Calculated properties

RbMgBO3 (space group P2_13) was studied in r2SCAN, where its onset of strong absorption (10 per μm) equals 6.820 eV, its reflectance at 589 nm equals 5.424 %, its refractive index at 589 nm equals 1.607, its extinction coefficient at 589 nm equals 0.000, its refractive index at 193 nm equals 1.874 and its extinction coefficient at 193 nm equals 0.097.
Within LC-ωPBE, Mg4N2HF (space group Imma) is found to have an onset of strong absorption (10 per μm) of 8.965 eV, a reflectance at 589 nm of 6.169 %, a refractive index at 589 nm of 1.661, an extinction coefficient at 589 nm of 0.000, a refractive index at 193 nm of 1.807 and an extinction coefficient at 193 nm of 0.000.
Within PBEsol, KAlSeS (space group C2) is found to have an onset of strong absorption (10 per μm) of 4.020 eV, a reflectance at 589 nm of 14.85 %, a refractive index at 589 nm of 2.254, an extinction coefficient at 589 nm of 0.000, a refractive index at 193 nm of 2.299 and an extinction coefficient at 193 nm of 1.745.
Within r2SCAN, Mg4CdBeS3Te3 (space group Cm) is found to have an onset of strong absorption (10 per μm) of 3.856 eV, a reflectance at 589 nm of 17.82 %, a refractive index at 589 nm of 2.461, an extinction coefficient at 589 nm of 0.000, a refractive index at 193 nm of 2.209 and an extinction coefficient at 193 nm of 2.049.
Within HSE06, zinc-blende ScN (space group F-43m) is found to have an onset of strong absorption (10 per μm) of 3.821 eV, a reflectance at 589 nm of 16.94 %, a refractive index at 589 nm of 2.399, an extinction coefficient at 589 nm of 0.000, a refractive index at 193 nm of 3.114 and an extinction coefficient at 193 nm of 1.309. As measured, ScN (Fm-3m) has a refractive index of 2.46.
RaNa2SiS4 (space group I-42m) was studied in r2SCAN, where its onset of strong absorption (10 per μm) equals 4.513 eV, its reflectance at 589 nm equals 13.22 %, its refractive index at 589 nm equals 2.143, its extinction coefficient at 589 nm equals 0.000, its refractive index at 193 nm equals 2.313 and its extinction coefficient at 193 nm equals 1.300.
CsH2I (space group Pmmn) was studied in HSE06, where its onset of strong absorption (10 per μm) equals 5.854 eV, its reflectance at 589 nm equals 6.476 %, its refractive index at 589 nm equals 1.683, its extinction coefficient at 589 nm equals 0.000, its refractive index at 193 nm equals 2.292 and its extinction coefficient at 193 nm equals 0.852.
Within TASK, SrCaGe4O10 (space group P1) is found to have an onset of strong absorption (10 per μm) of 5.757 eV, a reflectance at 589 nm of 7.866 %, a refractive index at 589 nm of 1.780, an extinction coefficient at 589 nm of 0.000, a refractive index at 193 nm of 2.022 and an extinction coefficient at 193 nm of 0.245.